Calculated properties

zinc blende SiC, Si vacancy (V_Si), 3C polytype, charge +1, spin 1/2, about C2v symmetry, nucleus: Si with 4 C at 1.85 to 1.90 Å, 1.85 Å from the atom with the most spin, mean of 6 alike
functional: r2SCAN on HSE06 geometries
remark: a lower, rearranged state exists; the state is in doubt; may be spin-contaminated
net spin on the atom (in its Voronoi cell): 0.006 electrons

monoclinic HfO2 (P21/c), Si on Hf's site next to a vacancy of O, charge +1, spin 1/2, on the O site with 3 Hf at a mean 2.08 Å, about C1 symmetry, nucleus: Hf with 6 O at 2.02 to 2.24 Å, with the most spin
functional: HSE06
remark: this charge is never the stable one
net spin on the atom (in its Voronoi cell): 0.319 electrons
net s spin on the atom (in its PAW sphere): 0.007 electrons
net p spin on the atom (in its PAW sphere): 0.010 electrons
net d spin on the atom (in its PAW sphere): 0.131 electrons

alpha-quartz SiO2 (P3221), vacancy of O, charge -1, spin 1/2, about C1 symmetry, nucleus: Si with 3 O at 1.66 to 1.70 Å and 1 Si at 2.43 Å, 2.43 Å from the atom with the most spin
functional: DD-PBE0 on HSE06 geometries
remark: a lower, rearranged state exists
net spin on the atom (in its Voronoi cell): 0.294 electrons

beta-Si₃N₄, interstitial Au (Auᵢ), charge 0, spin 1/2, about C3h symmetry, nucleus: Si with 4 N at 1.73 to 1.74 Å, 3.96 Å from the atom with the most spin, mean of 6 alike
functional: PBEsol on HSE06 geometries
net spin on the atom (in its Voronoi cell): 0.003 electrons

diamond cubic Si (Fd-3m), Au on Si's site next to interstitial C, charge -2, spin 1/2, about Cs symmetry, nucleus: Au with 5 Si at 2.42 to 2.52 Å, part of the defect, 3.48 Å from the atom with the most spin
functional: PBEsol on HSE06 geometries
remark: another electronic state than HSE06's
net spin on the atom (in its Voronoi cell): 0.108 electrons

HfSiO4 (I41/amd), vacancy of O next to a vacancy of O, charge -1, spin 1/2, about C1 symmetry, nucleus: Hf with 6 O at 2.13 to 2.58 Å, with the most spin
functional: DD-PBE0 on HSE06 geometries
remark: this charge is never the stable one
net spin on the atom (in its Voronoi cell): 0.347 electrons

wurtzite GaN (No. 186), Co substitutional on Ga (Co_Ga), charge 0, spin 2, about Cs symmetry, nucleus: Co with 4 N at 1.94 to 1.96 Å, part of the defect and with the most spin
functional: PBEsol on HSE06 geometries
remark: not a gapped ground state in this method
net spin on the atom (in its Voronoi cell): 2.737 electrons

ZnGaInO₄ (No. 10), Sn–F complex (Sn_Ga–Fᵢ), Ga and Zn ordered in rows, charge +1, spin 1/2, about Cs symmetry, nucleus: Ga with 5 O at 1.90 to 2.01 Å, 2.01 Å from the atom with the most spin
functional: r2SCAN on HSE06 geometries
net spin on the atom (in its Voronoi cell): -0.010 electrons

tetragonal rutile SnO₂, F–vacancy complex (F_O–V_Sn), charge -2, spin 1/2, about C1 symmetry, nucleus: Sn with 6 O at 1.97 to 2.10 Å, 5.05 Å from the atom with the most spin
functional: r2SCAN on HSE06 geometries
net spin on the atom (in its Voronoi cell): 0.000 electrons

wurtzite AlN (No. 186), Al-on-N antisite defect (Al_N), charge +1, spin 3/2, about C3v symmetry, nucleus: Al with 4 N at 1.85 to 1.95 Å and 1 Al at 2.61 Å, 4.58 Å from the atom with the most spin, mean of 3 alike
functional: HSE06
net spin on the atom (in its Voronoi cell): 0.010 electrons
net s spin on the atom (in its PAW sphere): 0.002 electrons
net p spin on the atom (in its PAW sphere): 0.004 electrons
net d spin on the atom (in its PAW sphere): 0.002 electrons

zinc blende GaAs (No. 216), O–vacancy complex (O_As–V_Ga), charge -1, spin 1/2, about Cs symmetry, nucleus: Ga with 4 As at 2.44 to 2.47 Å, 2.44 Å from the atom with the most spin, mean of 2 alike
functional: DD-PBE0 on HSE06 geometries
net spin on the atom (in its Voronoi cell): 0.008 electrons

Si₂N₂O (No. 36), B–vacancy complex (B_Si–V_N), charge -1, spin 1/2, about C1 symmetry, nucleus: Si with 1 O at 1.64 Å and 3 N at 1.71 to 1.75 Å, 4.84 Å from the atom with the most spin
functional: HSE06
remark: this charge is never the stable one
net spin on the atom (in its Voronoi cell): 0.011 electrons
net s spin on the atom (in its PAW sphere): 0.003 electrons
net p spin on the atom (in its PAW sphere): 0.004 electrons
net d spin on the atom (in its PAW sphere): 0.002 electrons